r²SCAN gives Mn4Fe4PdPtNi2 (space group Cm) (remark: doubtful: it includes the strain energy of another functional's geometry) an enthalpy of mixing ΔH_mix from the Amm2 end members Mn2Fe2PtNi and Mn2Fe2PdNi of -3.384 meV per atom.